With PBEsol at r²SCAN's lattice, we obtain for substitutional P on the Al site in α-alumina (C3-symmetric defect with net charge -1) an average distance between the defect P atom and 3 neighboring O atoms of 1.903 Å.